Ir5B4 (#194) (+3% biaxial strain in the (0001) plane) was studied in LDA (VWN), where its N(E) within ~0.4 eV of E_F equals 0.409 states/eV per atom.
Within DFT-LDA, ordered TiS1.25Se0.25Te0.5 (#156) (at 2 GPa) (remark: doubtful) is found to have a N(E) within ~0.4 eV of E_F of 0.652 states/eV per atom.
Within DFT (PBEsol), In6N5P (#156) is found to have a N(E) within ~0.4 eV of E_F of 0.069 states/eV per atom.
Within DFT (PBEsol), FeCd13 (#12) (+3% uniaxial strain along [010]) is found to have a N(E) within ~0.4 eV of E_F of 0.397 states/eV per atom, a near-E_F spin polarization of -21.20 %, a maximum site-projected spin moment of 2.208 μB and a uniaxial normal stress (compression negative) of 0.620 GPa.
NiCu2O4 (I41/a) was studied in DFT (PBEsol), where its N(E) within ~0.4 eV of E_F equals 0.537 states/eV per atom.
LiSr3IrO6 (R-3c) (+1% biaxial strain in the (0001) plane, other dimensions held) was studied in DFT (PBE), where its N(E) within ~0.4 eV of E_F equals 0.368 states/eV per atom, its near-E_F spin polarization equals -59.79 % and its maximum site-projected spin moment equals 1.099 μB.
Fe2AsO5 (#141) (on the lattice of Fe2PO5) was studied in DFT (PBE) (remark: doubtful), where its N(E) within ~0.4 eV of E_F equals 0.246 states/eV per atom.
Within DFT (PBE), PtCu2O4 (#88) is found to have a N(E) within ~0.4 eV of E_F of 0.562 states/eV per atom.